Calculations on ordered Cs0.25Rb0.75I (#65) with r2SCAN+rVV10 yield an E_above_hull of 13 meV atom⁻¹, an E_coh of 2.86 eV/atom, a D_calc of 3.68 g cm⁻³ and a ΔEf with SOC of -1.706 eV/atom.
With r²SCAN, we obtain for La4PtAgAu2 (R-3m) a plasma frequency of 4.25 eV, a Fermi-surface rms average of vF of 4.62 ×10⁵ m/s, a λ × ρ0 of 13.4 ×10⁻¹⁶ Ω m², a min. plasma freq. of 4.06 eV, a highest plasma frequency ωp in any direction of 4.35 eV and a ρλ along the most favorable axis of 12.8 ×10⁻¹⁶ Ω m².